Crystal, Case, Theory, Remark, Result
amorphous Al2O3 surface with an OH density of 7.2 nm⁻², "reaction O-H* + MoO2Cl2 → O-MoO2Cl* + HCl at a full inhibitor layer of pinacolborane (bound by HBpin + H* → BC6H12O2* + H2; 2.7 per nm²), less one molecule per cell,, A = 1.11 nm², P = 10 Pa", transition-state theory on optB88-vdW//r2SCAN+rVV10, not checked against measurements; one patch of a glass that a learned potential made; the slab has a lower form; with estimated vibrations, Arrhenius parameter Ea for the rate constant from the adsorbed state at 400 °C 0.84 eV; log10 of the rate constant from the adsorbed state in s⁻¹ at 400 °C 6.9; log10 of the fraction of impinging molecules that react at 400 °C -1.1
"amorphous Si2N2O with surface coverages of 1.7 nm⁻² for NH2, 3.4 nm⁻² for OH and 3.4 nm⁻² for NH", "reaction O-H* + Hf(MeCp)2Me(OMe) → O-Hf(MeCp)2Me* + MeOH (Hf(MeCp)2Me(OMe) = methoxo(methyl)bis(methylcyclopentadienyl)hafnium), A = 1.18 nm², P = 10 Pa", transition-state theory on ωB97M-V//r2SCAN+rVV10, r2SCAN+rVV10 missed its lab check on sticking probabilities; its edge-sharing tetrahedra may be unusually reactive; one patch of a glass that a learned potential made; the slab has a lower form, Arrhenius parameter Ea for the rate constant from the adsorbed state at 250 °C 0.63 eV; log10 of the rate constant from the adsorbed state in s⁻¹ at 250 °C 5.1; log10 of the reverse rate constant in s⁻¹ at 250 °C 11.6; log10 of the fraction of impinging molecules that react at 250 °C -2.7
"Mo(110)-(2×1)-O (0.5 ML, threefold hollow sites)", "reaction [C6H6N]* + HfCl4 → Cl* + [C6H6N]HfCl3* at a full inhibitor layer of aniline (bound by aniline → C6H6N* + ½ H2; 3.9 per nm²), A = 1.82 nm², P = 10 Pa", transition-state theory on optB88-vdW//r2SCAN+rVV10, "not checked against measurements; from a constrained structure, not a true saddle; the top may be a constrained point on the way into the layer; with estimated vibrations", Arrhenius parameter Ea for the rate constant from the adsorbed state at 250 °C 1.38 eV; log10 of the rate constant from the adsorbed state in s⁻¹ at 250 °C 0.2; log10 of the reverse rate constant in s⁻¹ at 250 °C 0.2; log10 of the fraction of impinging molecules that react at 250 °C -12.5
bare Ru(0001) surface, "reaction CoCp2 → C10H9Co* + H* (by C-H scission; CoCp2 = bis(cyclopentadienyl)cobalt) at a full inhibitor layer of aniline (bound by aniline → C6H6N* + ½ H2; 1.9 per nm²), A = 1.57 nm², P = 10 Pa", transition-state theory on rev-vdW-DF2//r2SCAN+rVV10, not checked against measurements; with estimated vibrations, Arrhenius parameter Ea for the rate constant from the adsorbed state at 250 °C 0.08 eV; log10 of the rate constant from the adsorbed state in s⁻¹ at 250 °C 10.9; log10 of the reverse rate constant in s⁻¹ at 250 °C 6.4; log10 of the fraction of impinging molecules that react at 250 °C 0.0
hexagonal La2O3(0001) surface with a hydroxyl density of 10.0 OH/nm², "reaction [C4H9S]* + Ru(EtCp)2 → EtCp* + [C4H9S]Ru(EtCp) (Ru(EtCp)2 = bis(ethylcyclopentadienyl)ruthenium) at a full inhibitor layer of butanethiol (bound by BuSH + OH* → C4H9S* + H2O; 5.8 per nm²), A = 1.20 nm², P = 10 Pa", transition-state theory on HSE06-D3(BJ)//r2SCAN+rVV10, "not checked against measurements; crowded by its periodic images; from a constrained structure, not a true saddle; the slab has a lower form; the surface has many forms, and lower ones may exist; with estimated vibrations", Arrhenius parameter Ea for the rate constant from the adsorbed state at 250 °C 10.82 eV; log10 of the rate constant from the adsorbed state in s⁻¹ at 250 °C -91.5
bare W(110), "reaction Ru(tmm)(CO)3 → C7H5O3Ru* + H* (by C-H scission; Ru(tmm)(CO)3 = tricarbonyl(trimethylenemethane)ruthenium) at a full inhibitor layer of butanethiol (bound by BuSH → C4H9S* + ½ H2; 6.1 per nm²), less one molecule per cell,, 1.48 nm² cell, gas at 10 Pa", transition-state theory on rev-vdW-DF2//r2SCAN+rVV10, not checked against measurements; the reference layer relaxed to a lower form; with estimated vibrations, Arrhenius parameter Ea for the rate constant from the adsorbed state at 250 °C 1.64 eV; log10 of the rate constant from the adsorbed state in s⁻¹ at 250 °C -5.5; log10 of the reverse rate constant in s⁻¹ at 250 °C 2.9; log10 of the fraction of impinging molecules that react at 250 °C -19.6
hydroxylated wurtzite ZnO(0001) (5.6 bridging OH/nm²), "reaction [C6H6N]* + MoCl5 → Cl* + [C6H6N]MoCl4 at a full inhibitor layer of aniline (bound by aniline + OH* → C6H6N* + H2O; 4.9 per nm²), less one molecule per cell,, A = 1.44 nm², P = 10 Pa", transition-state theory on rev-vdW-DF2//r2SCAN+rVV10, "not checked against measurements; from a constrained structure, not a true saddle; the adsorbed precursor is ionized, so this holds only at about one per cell; the polar slab has an unscreened field; the reference layer relaxed to a lower form; with estimated vibrations", Arrhenius parameter Ea for the rate constant from the adsorbed state at 400 °C 1.79 eV; log10 of the rate constant from the adsorbed state in s⁻¹ at 400 °C -1.3
"TiN(111) terminated by a full O overlayer where the next N plane would sit, with one H per three O", "reaction O-H* + CoCp(CO)2 → O-Co(CO)2* + CpH (CoCp(CO)2 = dicarbonyl(cyclopentadienyl)cobalt), A = 0.93 nm², P = 10 Pa", transition-state theory on optB88-vdW//r2SCAN+rVV10, "r2SCAN+rVV10 missed its lab check on sticking probabilities; a structure isn't fully relaxed; an approximate top, which may be no true saddle; its electronic state is in doubt; the path was followed in a higher electronic state", Arrhenius parameter Ea for the rate constant from the adsorbed state at 250 °C 0.99 eV; log10 of the rate constant from the adsorbed state in s⁻¹ at 250 °C 4.6; log10 of the reverse rate constant in s⁻¹ at 250 °C 11.0; log10 of the fraction of impinging molecules that react at 250 °C -6.2
bare Cu(111) surface, "reaction Si(OH)(OtBu)3 → C12H27O4Si* + H* (by O-H scission; Si(OH)(OtBu)3 = tris(tert-butoxy)(hydroxy)silane) at a full inhibitor layer of butanethiol (bound by BuSH → C4H9S* + ½ H2; 6.1 per nm²), A = 1.48 nm², P = 10 Pa", transition-state theory on r2SCAN+rVV10, "not checked against measurements; a structure isn't fully relaxed; a surface atom is drawn up, over an unknown barrier; an inhibitor lifts off the surface, over an unknown barrier; from a constrained structure, not a true saddle; includes a rearrangement of the surface; with estimated vibrations", Arrhenius parameter Ea for the rate constant from the adsorbed state at 250 °C 4.72 eV; log10(ν / s⁻¹) of the reaction out of the adsorbed state at 250 °C 14.1; log10 of the rate constant from the adsorbed state in s⁻¹ at 250 °C -31.4; log10 of the fraction of impinging molecules that react at 250 °C -46.6
amorphous SiO2 surface with an OH density of 4.1 nm⁻², "reaction O-H* + Hf(NMe2)4 → O-Hf(NMe2)3* + HNMe2 (Hf(NMe2)4 = tetrakis(dimethylamido)hafnium) at a full inhibitor layer of (dimethylamino)dimethyl(octyl)silane (bound by SiMe2(nOct)(NMe2) + H* → SiC10H23* + C2H7N; 2.8 per nm²), less one molecule per cell,, A = 1.45 nm², P = 10 Pa", transition-state theory on rev-vdW-DF2//r2SCAN+rVV10, not checked against measurements; one patch of a glass that a learned potential made; the reference layer relaxed to a lower form; the slab has a lower form; with estimated vibrations, Arrhenius parameter Ea for the rate constant from the adsorbed state at 250 °C 0.73 eV; log10 of the rate constant from the adsorbed state in s⁻¹ at 250 °C 1.8; log10 of the reverse rate constant in s⁻¹ at 250 °C 3.4; log10 of the fraction of impinging molecules that react at 250 °C -11.1
amorphous HfO2 with 6.7 OH per nm², "reaction [C6H6N]* + Hf(OiPr)4 → OiPr* + [C6H6N]Hf(OiPr)3 (Hf(OiPr)4 = tetraisopropoxohafnium) at a full inhibitor layer of aniline (bound by aniline + OH* → C6H6N* + H2O; 4.2 per nm²), less one molecule per cell,, 1.19 nm² cell, gas at 10 Pa", transition-state theory on optB88-vdW//r2SCAN+rVV10, "not checked against measurements; crowded by its periodic images; from a constrained structure, not a true saddle; one patch of a glass that a learned potential made; with estimated vibrations", Arrhenius parameter Ea for the rate constant from the adsorbed state at 250 °C 0.58 eV; log10 of the rate constant from the adsorbed state in s⁻¹ at 250 °C 3.6
"amorphous Si3N4 with 4.3 NH2 and 4.3 NH per nm², carrying the product of N-H* + MoCp2H2 → N-MoH2(C5H5)* + CpH", "reaction MoH2(C5H5)* + H2 → MoH3(C5H5)* + H* (with that H on an atom that held the fragment), A = 1.16 nm², P = 10 Pa", transition-state theory on r2SCAN+rVV10, not checked against measurements; includes a rearrangement of the surface; its edge-sharing tetrahedra may be unusually reactive; one patch of a glass that a learned potential made; the slab has a lower form, "Arrhenius parameter Ea for the rate constant from the adsorbed state at 250 °C 0.73 eV; log10(ν / s⁻¹) of the reaction out of the adsorbed state at 250 °C 13.2; log10 of the rate constant from the adsorbed state in s⁻¹ at 250 °C 6.2; lg(rf / s⁻¹) per site, reverse reaction excluded, T = 250 °C -3.3"
"amorphous MoO3 with 4.1 OH per nm² (a model of molybdenum's native oxide), carrying the product of Mo(MeCp)(CO)2(NO) → Mo(MeCp)(CO)(NO)* + CO", "reaction Mo(MeCp)(CO)(NO)* + H2 → MoH(MeCp)(CO)(NO)* + H* (with that H on an atom that held the fragment, with further changes of bonds), 1.46 nm² cell, gas at 10 Pa", transition-state theory on r2SCAN+rVV10, not checked against measurements; a spin crossing wasn't calculated; one patch of a glass that a learned potential made; the precursor's own reaction is doubtful, "Arrhenius parameter Ea for the rate constant from the adsorbed state at 250 °C 1.06 eV; log10(ν / s⁻¹) of the reaction out of the adsorbed state at 250 °C 11.0; log10 of the rate constant from the adsorbed state in s⁻¹ at 250 °C 0.7; lg(rf / s⁻¹) per site, reverse reaction excluded, T = 250 °C -7.2"
bare Pt(111) surface, "reaction Ru(tmm)(CO)3 → Ru(tmm)(CO)2* + CO* (Ru(tmm)(CO)3 = tricarbonyl(trimethylenemethane)ruthenium) at a full inhibitor layer of pyridine (bound by pyridine → C5H4N* + ½ H2; 4.2 per nm²), less one molecule per cell,, A = 1.67 nm², P = 10 Pa", transition-state theory on rev-vdW-DF2//r2SCAN+rVV10, "not checked against measurements; from a constrained structure, not a true saddle; the inhibitors move aside, over an unknown barrier; the top may be a constrained point on the way into the layer; with estimated vibrations", "Arrhenius parameter Ea for the rate constant from the adsorbed state at 250 °C 0.68 eV; log10 of the rate constant from the adsorbed state in s⁻¹ at 250 °C 5.5; log10 of the reverse rate constant in s⁻¹ at 250 °C 2.6; lg(rf / s⁻¹) per site, reverse reaction excluded, T = 250 °C -4.5"
"Cu2O(100) with 5.6 bridging OH per nm² (a model of copper's native oxide), carrying the product of O-H* + Ru(EtCp)(dmpd) → O-Ru(EtCp)* + Hdmpd", "reaction Ru(EtCp)* + H2 → RuH(EtCp)* + H* (with that H on an atom that held the fragment), A = 1.43 nm², P = 10 Pa", transition-state theory on r2SCAN+rVV10, not checked against measurements; the precursor's own reaction is doubtful, "Arrhenius parameter Ea for the rate constant from the adsorbed state at 250 °C 0.94 eV; log10(ν / s⁻¹) of the reaction out of the adsorbed state at 250 °C 10.9; log10 of the rate constant from the adsorbed state in s⁻¹ at 250 °C 1.9; log10 of the reverse rate constant in s⁻¹ at 250 °C 3.9; lg(rf / s⁻¹) per site, reverse reaction excluded, T = 250 °C -5.9"
"disordered RuO2 layer on Ru(0001), with 3.8 OH per nm² (a model of ruthenium's native oxide)", "reaction O-H* + Mo(NtBu)2(NMe2)2 → O-Mo(NtBu)2(NMe2)* + HNMe2 (Mo(NtBu)2(NMe2)2 = bis(tert-butylimido)bis(dimethylamido)molybdenum), 1.57 nm² cell, gas at 10 Pa", transition-state theory on r2SCAN+rVV10, this method missed its lab check on sticking probabilities; a lower path may exist; includes a change of the surface's moments; one patch of a glass that a learned potential made, Arrhenius parameter Ea for the rate constant from the adsorbed state at 250 °C 0.70 eV; log10(ν / s⁻¹) of the reaction out of the adsorbed state at 250 °C 12.8; log10 of the rate constant from the adsorbed state in s⁻¹ at 250 °C 6.0